[ωB97M-V//PBE0-D3(BJ)] gas-phase reaction LaCp2(SiH3) → LaCp2 + SiH3 (remark: not checked against measurements): Gibbs free energy of reaction at 700 K and 1 bar = 149 kJ/mol